## LaPd6Bi (space group P4/mmm)
optB88-vdW results
density of states within about 0.4 eV of the Fermi level: 0.373 states/eV per atom

## La$_3$Ru$_2$Sn$_7$ (space group P2/m)
HISS results
density of states within about 0.4 eV of the Fermi level: 0.463 states/eV per atom